First-principles data

trigonal AsGa2N (space group P3m1, trigonal), (0001) biaxial strain, ε = +0.5%
functional: PBEsol
resistivity from phonons at 300 K (in the basal plane): 36.69 μΩ cm
resistivity from phonons at 300 K (along c): 67.15 μΩ cm
electron-phonon coupling constant λ: 0.270
electrons' mean free path at 300 K: 11.76 nm

hexagonal Ir3MoRu3Ta (space group P-6m2, hexagonal)
functional: r2SCAN
resistivity from phonons at 300 K (in the basal plane): 17.98 μΩ cm
resistivity from phonons at 300 K (along c): 16.71 μΩ cm
electron-phonon coupling constant λ: 0.361
electrons' mean free path at 300 K: 7.529 nm

trigonal Ag2BaLaSb2 (space group P-3m1, trigonal)
functional: r2SCAN
resistivity from phonons at 300 K (in the basal plane): 85.56 μΩ cm
resistivity from phonons at 300 K (along c): 941.7 μΩ cm
electron-phonon coupling constant λ: 0.524
electrons' mean free path at 300 K: 2.789 nm

tetragonal Al3LaSi (space group I4mm, tetragonal), fixed LaGaAl3 cell
functional: r2SCAN
resistivity from phonons at 300 K (in the basal plane): 32.28 μΩ cm
resistivity from phonons at 300 K (along c): 23.15 μΩ cm
electron-phonon coupling constant λ: 0.590
electrons' mean free path at 300 K: 6.425 nm